1. gaseous n-C3F7I, name: heptafluoro-1-iodopropane: G0W0@ωB97X-D3(BJ)//ωB97X-D3(BJ) binding energy of occupied level 7 (counted from the highest, with levels of like energy grouped) 17.0 eV, binding energy of occupied level 8 (counted from the highest, with levels of like energy grouped) 17.6 eV, binding energy of occupied level 9 (counted from the highest, with levels of like energy grouped) 17.9 eV, binding energy of occupied level 10 (counted from the highest, with levels of like energy grouped) 18.6 eV, binding energy of occupied level 11 (counted from the highest, with levels of like energy grouped) 19.7 eV